r²SCAN with HSE06 band edges gives Be on 4H-SiC(000-1) (remark: this method failed its lab check) a Schottky barrier to the conduction band of 2.58 eV and a Schottky barrier to the valence band of 0.56 eV.

r²SCAN+rVV10 gives Sb(0001)/TeO2(101) (remark: this method failed a lab check: work of separation) an ideal work of separation (W_sep) of 0.24 J/m².

r²SCAN+rVV10 predicts that I-42d SiO2(100) on monolayer WSe2 (remark: an idealized interface; this method failed its lab check) has an ion-clamped inverse interfacial capacitance Ci⁻¹ of 9.6 m²/F and an additional equivalent oxide thickness (EOT) with clamped ions of 3.3 Å.

dielectric-dependent PBE0 predicts that amorphous Y0.9Er0.1O1.5 on 4H-SiC (remark: a learned potential made the glass; 4f levels left out) has a calculated energy gap of the insulator of 5.607 eV.